With DFT (r2SCAN), we obtain for trigonal Cu2ScLaGe2 [P-3m1] a D(EF) of 0.31 per eV per atom.

Calculations on Sc3Rh2 [P4/mmm] with DFT (r2SCAN) yield a D(EF) of 0.47 per eV per atom.

With DFT (r2SCAN), we obtain for orthorhombic W3VNb4 [Pmmm] a D(EF) of 0.83 per eV per atom.

With DFT (r2SCAN), we obtain for orthorhombic InRh8Sb2 [Immm] a D(EF) of 0.73 per eV per atom.

With DFT (r2SCAN), we obtain for AgAuF2 [R-3m] a D(EF) of 0.15 per eV per atom.

With DFT (r2SCAN), we obtain for TiNi [P-3] a D(EF) of 0.70 per eV per atom.

Calculations on cubic SnIrTi6 [Pm-3] with DFT (r2SCAN) yield a D(EF) of 1.08 per eV per atom.

Calculations on orthorhombic AlPdLa [Pnma] with DFT (r2SCAN) yield a D(EF) of 0.30 per eV per atom.

With DFT (r2SCAN), we obtain for tetragonal Ga3CuPr [I4mm] a D(EF) of 0.27 per eV per atom.

Calculations on tetragonal Ni4TaTi [P4/mmm] with DFT (r2SCAN) yield a D(EF) of 0.41 per eV per atom.

Calculations on rhombohedral In7Mg2Sr3 [R-3m] with DFT (r2SCAN) yield a D(EF) of 0.40 per eV per atom.

Calculations on tetragonal TlRe2Hf3 [P4/mmm] with DFT (r2SCAN) yield a D(EF) of 0.41 per eV per atom.

With r2SCAN+rVV10, we obtain for tetragonal ScTe4 [P4/mcc] a D(EF) of 0.36 per eV per atom.

With DFT (r2SCAN), we obtain for rhombohedral Zn8Au2Ag3 [R-3m] a D(EF) of 0.25 per eV per atom.

With DFT (r2SCAN), we obtain for Y2Ni5Cu5 [Pmmm] a D(EF) of 0.56 per eV per atom.

With DFT (r2SCAN), we obtain for trigonal Cu3Zr2Mg [P-3m1] a D(EF) of 0.53 per eV per atom.

With DFT (r2SCAN), we obtain for monoclinic SnGa3Pt2Sc2 [Cm] a D(EF) of 0.25 per eV per atom.

Calculations on orthorhombic Ru6Sc5Si [Immm] with DFT (r2SCAN) yield a D(EF) of 0.52 per eV per atom.

With DFT (r2SCAN), we obtain for Y2InC [P63/mmc] a D(EF) of 0.61 per eV per atom.

Calculations on orthorhombic Al2Ca2BaGe2 [Immm] with DFT (r2SCAN) yield a D(EF) of 0.28 per eV per atom.

With r2SCAN+rVV10, we obtain for InSnBi2 [P4/mmm] a D(EF) of 0.54 per eV per atom.

Calculations on PdCr3Te8 [R-3m] with r2SCAN+rVV10 yield a D(EF) of 0.39 per eV per atom.

Calculations on orthorhombic Y5ON4 [Immm] with DFT (r2SCAN) yield a D(EF) of 0.14 per eV per atom.

Calculations on orthorhombic SnY4AsS2 [Imma] with DFT (r2SCAN) yield a D(EF) of 0.29 per eV per atom.